Task: estimate the r2SCAN meta-GGA result for the lanthanum manganese iodide La2Mn2I (P63/mmc).
Answer: largest atomic moment 3.50 μB, magnetisation 0.00 T, size of the spin polarisation at Fermi level 0.0 % and lead of parallel spins over the best other order -300 meV per magnetic atom

Task: estimate the GGA-PBE result for CsCl-type ZrOs.
Answer: bulk modulus 210 GPa

Task: estimate the GGA-PBE result for Lu3O4I (Cmcm).
Answer: formation energy -3.15 eV/atom

Q: What does PBEsol+DMFT at 600 K with a fixed double counting, paramagnetic give for the lithium iron silicide Li2FeSi (F-43m) (double counting: fixed, kelvin: 600)?
A: The paramagnet's gap by DMFT is 0.0 eV, the mass enhancement by DMFT is 3.0, the electronic heat capacity coefficient γ by DMFT, per formula unit is 21.1 mJ/(mol K²), the paramagnet's largest lasting local moment along one axis by DMFT is 1.5 μB and the largest instantaneous local moment along one axis by DMFT is 2.19 μB.

Task: estimate the HSE06 hybrid DFT result for the tungsten chloride WCl4 (C2/m).
Answer: calculated least direct gap 1.23 eV

Q: What does GGA-PBE give for the cesium palladium bromide Cs2PdBr6 (Fm-3m)?
A: The formation energy is -1.03 eV/atom.

Task: estimate the GGA-PBE result for the cesium lutetium chloride Cs3Lu2Cl9 (R3m).
Answer: magnetic moment 0.00 μB/atom

Q: What does GGA-PBEsol give for the lithium copper oxide Li3CuO2 (Ibam)?
A: The mean linear thermal expansion at 300 K in the full quasi-harmonic approximation by PBEsol is 21.8 10⁻⁶/K and the share of the other modes' expansion at 300 K that stiffening modes cancel, by PBEsol is 0.0 %.

Q: What does r2SCAN meta-GGA give for vysotskite (PdS) (P42/m)?
A: The density is 6.61 g/cm³, the energy above competing phases is -128 meV/atom and the cohesive energy is 3.99 eV/atom.
Measurements on it find a density of 6.6 g/cm³ (B34) and a cohesive energy of 724 kJ/mol (heats of formation).

Task: estimate the DD-r2SCANH with spin-orbit coupling result for the rubidium cadmium chloride RbCdCl3 (P4/mmm).
Answer: calculated band gap 5.69 eV

Task: estimate the r2SCAN meta-GGA result for CaPoO3 (P63).
Answer: magnetic moment 0.00 μB/atom

Task: estimate the GGA-PBE result for Ti3Rh intermetallic (Fm-3m).
Answer: formation energy -0.37 eV/atom

Q: What does r2SCAN meta-GGA give for the hafnium indium nitride Hf2InN (P63/mmc)?
A: The formation energy is -1.14 eV/atom.

Q: What does r2SCAN meta-GGA give for Cs3Fe4(PO4)4 (Pm) (remark: the magnetic order is undecided)?
A: The magnetic moment is 0.31 μB/atom.

Q: What does r2SCAN+U give for LaCrTeO6 (P-31c)?
A: The formation energy is -2.40 eV/atom.

Task: estimate the r2SCAN meta-GGA result for the sodium indium selenide NaIn3Se4 (I422).
Answer: density 5.25 g/cm³, energy above competing phases 80 meV/atom and cohesive energy 3.06 eV/atom

Task: estimate the r2SCAN meta-GGA result for the sodium lanthanum aluminum phosphide Na3LaAl2P4 (P2/m).
Answer: magnetic moment 0.00 μB/atom

Q: What does GGA-PBE give for the barium germanide Ba2Ge (P42/mnm)?
A: The density is 3.75 g/cm³, the cohesive energy is 2.85 eV/atom and the states at Fermi level is 0.57 per eV per atom.

Task: estimate the r2SCAN meta-GGA result for TaVGeC (P63mc).
Answer: density 10.12 g/cm³, energy above competing phases 22 meV/atom, cohesive energy 6.55 eV/atom and states at Fermi level 0.38 per eV per atom

Task: estimate the r2SCAN+rVV10 result for the potassium zinc oxide K2ZnO2 (Ibam).
Answer: magnetic moment 0.00 μB/atom

Q: What does r2SCAN meta-GGA give for a neutral Rb vacancy in Rb2B11C (P4mm) (Rb-rich)?
A: The formation energy is 2.67 eV.

Q: What does r2SCAN meta-GGA give for LiPaN2 (I41/amd)?
A: The magnetic moment is 0.00 μB/atom.

Q: What does HSE06 hybrid DFT give for La2Lu4O9 (C2/m)?
A: The calculated band gap is 5.28 eV.

Task: estimate the r2SCAN meta-GGA result for the gadolinium plutonium oxide Gd2PuO6 (Immm).
Answer: density 9.40 g/cm³ and cohesive energy 6.46 eV/atom